Crystal	Symmetry	System	Theory	Result
Ti₃Nb₂Al₃	P6₃/mcm, hexagonal	-	GGA-PBEsol	lattice constant a 7.785 Å; c 5.165 Å; theoretical density 5.027 g/cc; mean distance to the closest neighbouring atom 2.650 Å; shortest Ti–X distance (X in the first shell) 2.673 Å; maximum first-shell Ti–neighbour separation r_max 3.289 Å
ordered K₀.₈Na₀.₂Cl	C2/m, monoclinic	+2% biaxial strain parallel to (001)	GGA-PBE	lattice constant a 14.90 Å; lattice parameter b 4.479 Å; c 10.68 Å; theoretical density 1.914 g/cc; mean distance to the closest neighbouring atom 3.057 Å; shortest K–X distance (X in the first shell) 3.109 Å
Ta₂PAsO₁₀	Pm, monoclinic	at 10 gigapascals	GGA-PBE	lattice constant a 3.867 Å; lattice parameter b 3.590 Å; c 11.97 Å; theoretical density 6.274 g/cc; mean distance to the closest neighbouring atom 1.748 Å; average nearest-neighbor distance at the 6-coordinate P site 1.824 Å
SbInSe₂Te	R3m, rhombohedral	-	PBE+D3(BJ)	lattice constant a 4.119 Å; c 28.04 Å; theoretical density 6.314 g/cc; mean distance to the closest neighbouring atom 2.854 Å